Calculated properties

When the (010) surface of SrCuInSe3 (P21/m) (8.1 Å film) is calculated with HISS+SOC, the calculated electronic band gap is 2.6 eV.

We ran DFT (PBEsol) on the (001) facet of monoclinic Bi1 Cu1 O3 (P2₁/c, no. 14) (d_slab = 12.6 Å) and found that its calculated electronic band gap is 0.4 eV.

We ran hybrid DFT (HSE06) on the (001) facet of monoclinic Ca2 Fe1 N2 (C2/m, no. 12) (d_slab = 5.6 Å) (remark: not the ground state) and found that its calculated electronic band gap is 0.0 eV.

We ran hybrid DFT (HSE06) on the (001) facet of orthorhombic Nb1 P1 Ru1 (Pnma, no. 62) (d_slab = 10.7 Å) and found that its calculated electronic band gap is 0.0 eV.